## Li2HPSe4 in P1
DFT-r2SCAN results
calculated VBM–CBM gap: 2.05 eV

## NiS2 in P63mc, -3.6% uniaxial strain along [11-20]
rVV10 results
calculated VBM–CBM gap: 0.00 eV
measured: unstrained NiS2 (vaesite, Pa-3): band gap 0.3 eV (300 K, approximate value)